DFT results

Task: estimate the PET-OMat-S (machine-learned potential) result for Cr4C3N [Pm-3m] (remark: not the ground state).
Answer: lowest zone-centre optic mode frequency (negative when imaginary) 19.39 cm-1

Q: What does GGA-PBEsol give for rock-salt NaCl [Fm3̄m, no. 225] (+2% [001] uniaxial strain)?
A: The lowest zone-centre optic mode frequency (negative when imaginary) is 142.2 cm-1.